First-principles data

r2SCAN meta-GGA gives La2CoGa (P2_1/m, monoclinic) a quadrupole coupling size (Ga) of 17.9 MHz and a highest NQR line (Ga) of 9.50 MHz.